{"formula": "wurtzite GaN", "sg": "P63mc", "case": "B on Ga's site next to F on N's site, charge 0, atom: F with 1 B at 1.44 Å, part of the defect", "xc": "HSE06 ΔSCF on r2SCAN geometries", "remark": "such values missed their lab check, which had only other elements", "F 1s XPS chemical shift vs. F on the N site (q = +2) [eV]": -1.57}
{"formula": "an O vacancy in amorphous In-Ga oxide (In:Ga = 1:2)", "case": "180-atom sample no. 3, Fermi level at the conduction band minimum, against ½O2", "xc": "HSE", "remark": "a learned potential made the glass; not checked against measurements", "sum of the lowest formation energy and the long-range migration barrier, charge +2 [eV]": 3.67}
{"formula": "amorphous In-Ga-O with In:Ga = 2:1", "case": "O atom (bonded to 4 In at 2.08 to 2.42 Å), quenched structure 1, no defects", "xc": "LAK on r2SCAN geometries", "remark": "such values missed their lab check; a learned potential made the glass", "¹⁷O C_Q [MHz]": 2.80}
{"formula": "CH3OH(ads) → CH3O(ads) + H(ads) on the Ru(10-15) surface", "xc": "RPBE//rev-vdW-DF2", "E_a from the adsorbed reactant [eV]": 0.58, "transition-state level on the energy profile, with the gas-phase reactant as zero [eV]": 0.17}
{"formula": "amorphous Si28B6P4O75 (BPSG, 3 B : 2 P : 14 Si)", "case": "one CO2 molecule, lowest-energy site in one cell, centered 2.8 Å from the nearest atom of the pristine glass, shortest contact C–O 2.82 Å", "xc": "r2SCAN+rVV10", "remark": "not checked against measurements; the glass is a bond-switching model", "incorporation energy relative to the isolated gas species (negative if bound) [eV]": -0.51, "zero-point energy (ZPE) contribution to the energy of solution [eV]": 0.03}
{"formula": "surface reaction SiH4* → SiH3* + H* on the Si-terminated MnP-type RhSi(011) surface (axes b < a < c)", "xc": "r2SCAN+rVV10//rev-vdW-DF2", "remark": "not checked against measurements", "Δ_rE for separately adsorbed species [eV]": -1.13}
{"formula": "reaction AlCl3* + ScBr3* → AlBrCl3* + ScBr2* on the Al/Sc-terminated Al3Sc(111) surface", "xc": "harmonic transition-state theory on optB88-vdW//rev-vdW-DF2", "remark": "the same calculation in rev-vdW-DF2 missed its lab check on barriers; only an estimate, as no saddle converged; further bonds break past the saddle", "log10 of the forward rate constant in s⁻¹ at 200 °C, per site at unit coverages": -1.2, "log10 of the forward rate constant in s⁻¹ at 300 °C, per site at unit coverages": 1.3, "log10 of the forward rate constant in s⁻¹ at 400 °C, per site at unit coverages": 3.1}
{"formula": "gallium arsenide", "case": "In substitutional on Ga (InGa), atoms exchanged with reservoirs of the pure elements", "xc": "HSE", "remark": "not checked against measurements", "defect formation enthalpy with the Fermi energy at midgap [eV]": 0.43, "defect charge state q (E_F at midgap) [e]": 0.00, "formation energy E_f of the defect with charge 0 for a Fermi level at the top of the valence band [eV]": 0.43}
{"formula": "the gas-phase dissociative electron attachment e⁻ + TaEtCl2 → TaEtCl + Cl⁻", "xc": "CCSD(T)//ωB97X-D3(BJ)", "remark": "not checked against measurements; a ground state's spin is unsure; spin-contaminated", "thermochemical threshold E_th(0 K) [eV]": 1.16}
{"formula": "bare TiN(100) slab", "case": "reaction Mo(PhEt)2 → Mo(PhEt)* + PhEt* (Mo(PhEt)2 = bis(ethylbenzene)molybdenum) at a full inhibitor layer of butanethiol (bound by BuSH → C4H9S* + ½ H2; 5.6 per nm²), less one molecule per cell,, in-plane cell area 1.78 nm²", "xc": "rev-vdW-DF2//r2SCAN+rVV10", "remark": "not checked against measurements; from a constrained structure, not a true saddle; its electronic state is in doubt; the inhibitors move aside, over an unknown barrier; the reference layer relaxed to a lower form", "transition-state energy relative to the adsorbed state [eV]": 8.46}
{"formula": "diamond cubic Si", "sg": "Fd-3m", "case": "vanadium (V, which isn't a vacancy) on Si's site, charge -1, spin 1, about Td symmetry, nucleus: V with 4 Si at 2.44 to 2.45 Å, part of the defect and with the most spin", "xc": "r2SCAN on HSE06 geometries", "remark": "transition-metal guests' couplings missed their lab check; the orbital term is left out, and may be large", "Fermi contact contribution to the ⁵¹V hyperfine coupling [MHz]": 52.0, "⁵¹V anisotropic hyperfine coupling constant b (A_∥ = A_iso + 2b) [MHz]": 0.00}
{"formula": "H/Si0.5Ge0.5(100)-(2×1) (1 H per dimer atom) + HCl (4.9 nm⁻²)", "case": "recoil ejection of SiCl3 from the surface, one run with SiCl3 recoiling as a unit at an initial 3.918 eV along the outward normal, bound to the surface by 1 Si–Ge bond, its Si starting 1.18 Å below the uppermost atom, 1.22 nm² supercell at 0 K", "xc": "r2SCAN molecular dynamics", "potential energy change ΔV at 22.79 fs along the trajectory [eV]": 0.55, "potential energy change ΔV at 46.99 fs along the trajectory [eV]": 1.29, "potential energy change ΔV at 77.79 fs along the trajectory [eV]": 2.08, "potential energy change ΔV at 121.79 fs along the trajectory [eV]": 2.87, "potential energy change ΔV at 200.99 fs along the trajectory [eV]": 3.46}
{"formula": "amorphous Si36F8O68 representing fluorosilicate glass (SiOF) with 7 at.% F", "case": "one HCl molecule, static structure, most stable location in one simulation box, center-to-nearest-atom distance in undisturbed glass: 2.9 Å, shortest contact: H···F 2.32 Å", "xc": "r2SCAN+rVV10", "remark": "the glass is a bond-switching model", "guest harm. vib. freq. (highest, glass fixed) [cm-1]": 2890, "2nd highest harmonic frequency of the guest (host atoms fixed) [cm-1]": 240, "3rd highest harmonic normal-mode frequency of the gas species with the glass network fixed [cm-1]": 160, "4th highest harmonic frequency of the guest (host atoms fixed) [cm-1]": 100, "5th highest harmonic frequency of the guest (host atoms fixed) [cm-1]": 70, "6th highest harmonic frequency of the guest (host atoms fixed) [cm-1]": 40}
{"formula": "cobalt", "sg": "P63/mmc", "case": "substrate-free layer, 0.99 nm thick, parallel to the (0001) plane, conduction along [11-20] at 300 K, 5 atomic planes thick", "xc": "RPBE on rescaled PBEsol geometries", "remark": "not checked against measurements; a lower magnetic state may have been missed", "Sharvin conductance per unit width with E_F shifted by -0.2 eV [G₀/nm]": 14.8, "Sharvin conductance per unit width with E_F shifted by -0.1 eV [G₀/nm]": 15.7, "Sharvin conductance per unit width with E_F shifted by +0.1 eV [G₀/nm]": 15.3, "Sharvin conductance per unit width with E_F shifted by +0.2 eV [G₀/nm]": 15.5}
{"formula": "ZrO2 in the monoclinic P21/c phase with cation-site fractions of 3.12% Al and 3.12% Ga and a compensating O-site vacancy fraction of 1.56%", "case": "relaxed lattice parameters and positions (zero stress), one Zr30AlGaO63 SQS, no configurational averaging", "xc": "r2SCAN+rVV10", "mean q_B(Al) [e]": 2.60, "mean q_B(Zr) [e]": 2.68, "mean q_B(Ga) [e]": 1.97, "mean q_B(O) [e]": -1.35}
{"formula": "inward hydrogen diffusion at Al3Ta(110) (Al-terminated)", "case": "the most weakly bound atom of an adsorbed layer of 10.0 H atoms/nm² (7 per cell), with the others left on the surface, from its most stable site on the surface to that up to 2.15 Å deep, no tunneling", "xc": "BEEF-vdW + harmonic transition-state theory on rescaled rev-vdW-DF2 geometries and vibrations", "remark": "not checked against measurements", "rate constant at 200 °C expressed as log₁₀(k/s⁻¹)": 2.4, "rate constant at 300 °C expressed as log₁₀(k/s⁻¹)": 4.3, "rate constant at 400 °C expressed as log₁₀(k/s⁻¹)": 5.6}